DFT results

## cubic TiSrO₃ (Pm3̄m), In_Ti
DD-RSH-CAM results
displacement of the In atom from the lattice site (charge +1): 0.05 Å